First-principles data

GGA-PBEsol gives AgAcPH (No. 129) an elastic stiffness coefficient c33 of 69.36 GPa, an elastic stiffness coefficient c44 of 61.71 GPa, a Voigt-Reuss-Hill Poisson ratio ν_VRH of 0.270, a longitudinal sound speed in the polycrystalline material of 3.985 km s⁻¹, a polycrystalline transverse sound velocity of 2.236 km s⁻¹ and a Debye temperature Θ_D from the average sound velocity of 282.2 K.